Simulation summary

| formula | symmetry | theory | energy relative to the Ia-3 phase [meV atom⁻¹] |
|---|---|---|---|
| tetragonal In2O3 | P-4m2 | SevenNet-0 (machine-learned potential) | 307.7 |